Computed values

When BaGa2TiO6 [P1] is calculated with DFT (r2SCAN), the atomic volume is 14.5 Å3/atom.
When Y$_4$Rh$_6$PtGe$_6$ [No. 229] is calculated with DFT (r2SCAN), the bulk modulus K is 144 GPa.
We ran HSE06+D3 on Mn$_2$Te$_2$Se [No. 194] and found that its mass per unit volume is 6.56 g cm⁻³.
We ran r²SCAN+U on NiHf$_2$O$_6$ [No. 139] (remark: the magnetic order is undecided) and found that its net magnetic moment μ is 0.23 μB per atom.
When SrHgHf$_2$O$_6$ [No. 63] is calculated with hybrid DFT (HSE06), the calculated band gap is 3.57 eV.
When BaIn$_2$Ge$_2$As$_2$ [No. 160] is calculated with r²SCAN+rVV10, the modulus of rigidity (G) is 30 GPa and the modulus of elasticity is 77 GPa.
We ran DFT (r2SCAN) on TaOsSi [No. 62] and found that its modulus of rigidity (G) is 125 GPa and its modulus of elasticity is 327 GPa.
We ran DFT (r2SCAN) on LiFe$_4$N$_4$ [No. 87] and found that its bulk modulus K is 114 GPa.
When B2 RhZn (reaction: release_Zn) is calculated with the RPA on a reaction (on r²SCAN's orbitals), the RPA energy change ΔE on decomposition yielding solid Zn is 0.84 eV per Zn atom.
When Rb2KZrSeClF4 [Imm2] is calculated with hybrid DFT (HSE06), the calculated smallest direct band-gap energy E$_g$,dir is 4.61 eV and the bandgap calculated with spin–orbit coupling (SOC) is 4.52 eV.
We ran hybrid DFT (HSE06) on Ba$_2$AgNbO$_6$ [No. 225] and found that its maximum local magnetic moment is 0.81 Bohr magnetons, its J$_s$ is 0.00 T and its energy of the lowest non-ferromagnetic order relative to the ferromagnetic state is -119 meV per magnetic atom.
When MnNi$_4$Be$_2$Ga [No. 123] is calculated with DFT-LDA, the E$_{FM}$ − E$_{min}$ (minimum over collinear and non-collinear orders) is 405 meV per magnetic atom.
We ran DFT (r2SCAN) on CrGa$_4$Ge [No. 12] and found that its mass per unit volume is 6.09 g cm⁻³, its ΔE vs. competing phases is 66 meV per atom, its atomization energy per atom is 3.14 eV/atom and its density of states at the Fermi energy is 0.15 per eV per atom.
We ran DFT (r2SCAN) on Ba2HfIrO6 [P-3m1] and found that its atomic volume is 14.1 Å3/atom.
When Ta$_7$Si [No. 12] is calculated with DFT (r2SCAN), the mass per unit volume is 15.43 g cm⁻³, the ΔE vs. competing phases is 23 meV per atom and the atomization energy per atom is 7.77 eV/atom.
We ran DFT (r2SCAN) on CuGaMoO$_5$ [No. 14] and found that its calculated band gap is 1.37 eV.
When HfTcO$_4$ [No. 13] is calculated with DFT (r2SCAN), the maximum local magnetic moment is 1.70 Bohr magnetons, the J$_s$ is 0.00 T and the energy of the lowest non-ferromagnetic order relative to the ferromagnetic state is -31 meV per magnetic atom.
When MnFeF$_6$ [No. 1] is calculated with r²SCAN+U, the net magnetic moment μ is 0.50 μB per atom.
We ran DFT (r2SCAN) on GdZrO4 [P-1, no. 2] and found that its mass per unit volume is 6.67 g cm⁻³, its ΔE vs. competing phases is 79 meV per atom and its atomization energy per atom is 6.89 eV/atom.
Experimentally, CuCr2O4 (I41/amd) has a formation enthalpy of -1293.3 kJ/mol (tetragonal, 298 K). We ran r²SCAN+U on CuCr2O4 [I41/amd] and found that its heat of formation is -1.92 eV/atom.
We ran r²SCAN+U on Co$_4$AsO$_7$ [No. 216] and found that its atomic volume is 11.9 Å3/atom.
When RbAgSnBi$_2$ [No. 107] is calculated with r²SCAN+rVV10, the atomic volume is 31.6 Å3/atom.
We ran DFT (r2SCAN) on MgGa$_2$TiO$_6$ [No. 13] and found that its heat of formation is -2.65 eV/atom.
When the (10$\bar{1}$) BePdF$_6$ surface [No. 14] is calculated with DFT (r2SCAN), the surface energy γ is 0.31 J/m^2.